Relaxed structures from a DFT study of Au on Ga's site in GaAs (F-43m)

They can include metastable forms, forms that only their symmetry keeps from distorting, and reference structures, such as a clean host or a free molecule. Many lattices were held, and may come from another functional. Learned potentials proposed many of the starting structures, and made any amorphous part.

A supercell with the defect (108 As, 1 Au and 107 Ga atoms, charge -2), relaxed in r2SCAN:
216
Lattice="0 0 -17.0037 17.0042 0 0 0 -17.0043 0" pbc="T T T"
Ga 14.165 -14.177 -16.951
Ga 0.011 -11.325 -16.999
Ga 5.657 -5.679 -16.999
Ga 8.508 -2.829 -16.951
As 1.413 -15.587 -15.588
As 7.104 -15.592 -15.589
As 12.771 -15.565 -15.569
As 4.253 -12.754 -15.586
As 9.923 -12.772 -15.589
As 15.609 -12.73 -15.586
As 1.424 -9.911 -15.584
As 7.086 -9.921 -15.586
As 12.752 -9.922 -15.588
As 4.243 -7.092 -15.584
As 9.919 -7.081 -15.588
As 15.585 -7.082 -15.587
As 7.062 -4.273 -15.586
As 1.413 -4.249 -15.587
As 12.748 -4.23 -15.592
As 4.254 -1.416 -15.587
As 9.896 -1.435 -15.568
As 15.566 -1.412 -15.592
Ga 14.16 -16.953 -14.18
Ga 5.683 -14.184 -14.183
Ga 11.388 -14.177 -14.175
Ga 17.003 -14.166 -14.165
Ga 8.516 -11.352 -14.183
Ga 2.837 -11.339 -14.17
Ga 14.174 -11.337 -14.165
Ga 5.67 -8.505 -14.17
Ga 11.336 -8.502 -14.173
Ga 17.001 -8.498 -14.171
Ga 2.83 -5.665 -14.171
Ga 8.498 -5.667 -14.165
Ga 14.155 -5.651 -14.185
Ga 5.668 -2.838 -14.165
Ga 11.285 -2.824 -14.18
Ga 16.987 -2.819 -14.185
Ga 8.508 -0.052 -14.174
Ga 2.833 0 -14.173
As 4.252 -15.587 -12.754
As 9.922 -15.59 -12.773
As 1.421 -12.751 -12.751
As 7.089 -12.757 -12.756
As 4.252 -9.92 -12.752
As 9.919 -9.921 -12.754
As 15.589 -9.915 -12.751
As 1.415 -7.083 -12.753
As 7.082 -7.089 -12.751
As 12.753 -7.082 -12.755
As 4.246 -4.253 -12.751
As 15.582 -4.246 -12.758
As 1.413 -1.417 -12.755
As 12.748 -1.412 -12.774
As 15.605 -15.586 -12.735
As 12.754 -12.73 -12.73
As 9.917 -4.269 -12.735
As 7.061 -1.418 -12.73
Ga 8.516 -14.184 -11.35
Ga 14.155 -2.819 -11.353
Ga 11.336 0 -11.355
Ga 0.008 -16.997 -11.327
Ga 2.837 -14.171 -11.338
Ga 14.175 -14.166 -11.337
Ga 0 -11.336 -11.336
Ga 5.673 -11.341 -11.34
Ga 11.341 -11.325 -11.325
Ga 2.834 -8.502 -11.338
Ga 8.502 -8.505 -11.338
Ga 14.169 -8.498 -11.339
Ga 5.668 -5.668 -11.336
Ga 11.329 -5.677 -11.327
Ga 16.998 -5.662 -11.342
Ga 2.83 -2.833 -11.339
Ga 8.498 -2.839 -11.337
Ga 5.657 -0.005 -11.325
As 1.423 -15.584 -9.913
As 7.086 -15.587 -9.92
As 12.752 -15.587 -9.923
As 4.253 -12.753 -9.92
As 9.919 -12.754 -9.92
As 15.589 -12.751 -9.915
As 1.417 -9.918 -9.918
As 7.085 -9.921 -9.92
As 12.756 -9.911 -9.912
As 4.25 -7.086 -9.918
As 9.916 -7.091 -9.913
As 15.587 -7.083 -9.921
As 1.415 -4.251 -9.921
As 7.082 -4.253 -9.915
As 12.753 -4.249 -9.922
As 4.243 -1.42 -9.912
As 9.919 -1.416 -9.923
As 15.585 -1.417 -9.922
Ga 2.834 -17.003 -8.502
Ga 5.671 -14.171 -8.504
Ga 11.337 -14.173 -8.501
Ga 17.002 -14.171 -8.499
Ga 2.834 -11.338 -8.501
Ga 8.503 -11.339 -8.504
Ga 14.17 -11.339 -8.499
Ga 5.67 -8.503 -8.501
Ga 11.334 -8.502 -8.502
Ga 17.002 -8.502 -8.502
Ga 2.834 -5.666 -8.502
Ga 8.502 -5.666 -8.499
Ga 14.169 -5.665 -8.506
Ga 5.67 -2.834 -8.499
Ga 11.336 -2.831 -8.502
Ga 17.001 -2.833 -8.506
Ga 8.505 -0.001 -8.501
Ga 14.167 0 -8.502
As 4.245 -15.585 -7.091
As 9.92 -15.588 -7.081
As 15.586 -15.587 -7.083
As 1.416 -12.753 -7.083
As 7.084 -12.752 -7.087
As 12.754 -12.754 -7.083
As 4.251 -9.919 -7.085
As 9.917 -9.913 -7.091
As 15.588 -9.92 -7.084
As 1.417 -7.086 -7.086
As 7.085 -7.084 -7.083
As 12.756 -7.092 -7.093
As 4.252 -4.252 -7.084
As 15.589 -4.253 -7.09
As 9.918 -4.25 -7.083
As 1.424 -1.42 -7.093
As 7.086 -1.418 -7.083
As 12.752 -1.416 -7.082
Ga 5.659 -16.998 -5.677
Ga 2.832 -14.171 -5.665
Ga 8.5 -14.168 -5.663
Ga 14.157 -14.184 -5.653
Ga 5.669 -11.337 -5.667
Ga 11.33 -11.328 -5.677
Ga 17 -11.341 -5.663
Ga 2.834 -8.503 -5.666
Ga 8.503 -8.5 -5.664
Ga 14.17 -8.505 -5.666
Ga 0 -5.668 -5.668
Ga 5.673 -5.664 -5.663
Ga 11.341 -5.679 -5.679
Ga 2.837 -2.834 -5.665
Ga 8.516 -2.821 -5.652
Ga 14.175 -2.838 -5.667
Ga 0.011 -0.005 -5.679
Ga 11.337 -0.001 -5.648
As 7.068 -15.589 -4.268
As 4.249 -12.752 -4.252
As 9.92 -12.736 -4.268
As 1.416 -9.921 -4.251
As 7.084 -9.917 -4.252
As 12.754 -9.921 -4.25
As 4.253 -7.084 -4.251
As 15.589 -7.089 -4.254
As 1.421 -4.253 -4.254
As 12.754 -4.273 -4.274
As 4.253 -1.418 -4.25
As 15.61 -1.418 -4.274
As 1.415 -15.587 -4.25
As 12.751 -15.592 -4.232
As 15.584 -12.757 -4.247
As 9.919 -7.083 -4.25
As 7.089 -4.248 -4.247
As 9.923 -1.415 -4.232
Ga 8.511 -16.958 -2.825
Ga 5.673 -14.168 -2.836
Ga 11.29 -14.179 -2.825
Ga 16.99 -14.184 -2.82
Ga 14.157 -11.352 -2.82
Ga 2.832 -11.339 -2.833
Ga 8.5 -11.341 -2.836
Ga 5.671 -8.5 -2.833
Ga 11.337 -8.503 -2.831
Ga 17.002 -8.505 -2.834
Ga 2.837 -5.666 -2.834
Ga 8.516 -5.653 -2.82
Ga 14.175 -5.666 -2.838
Ga -0.002 -2.838 -2.838
Ga 5.684 -2.821 -2.82
Ga 11.388 -2.829 -2.828
Ga 14.165 -0.052 -2.828
Ga 2.835 -0.001 -2.831
As 4.255 -15.588 -1.416
As 9.898 -15.567 -1.437
As 15.567 -15.59 -1.414
As 1.415 -12.754 -1.417
As 12.751 -12.772 -1.412
As 7.068 -12.736 -1.416
As 4.245 -9.913 -1.419
As 9.92 -9.923 -1.416
As 15.586 -9.921 -1.418
As 1.423 -7.091 -1.42
As 7.086 -7.083 -1.417
As 12.752 -7.081 -1.417
As 15.605 -4.269 -1.419
As 4.253 -4.25 -1.418
As 9.922 -4.231 -1.414
As 1.413 -1.416 -1.417
As 7.104 -1.415 -1.412
As 12.771 -1.435 -1.439
Ga 14.16 -2.824 -0.052
Au 11.333 -17.002 -0.003
Ga 2.835 -14.173 0.001
Ga 8.511 -14.179 -0.046
Ga 11.337 -11.356 0.001
Ga 5.659 -11.328 -0.006
Ga 2.834 -8.502 -0.001
Ga 8.505 -8.503 0.001
Ga 14.167 -8.502 0
Ga 0.009 -5.677 -0.008
Ga 11.336 -5.649 0
Ga 2.833 -2.831 0
Ga 5.687 -0.001 0.001
Ga 16.985 0 -0.001
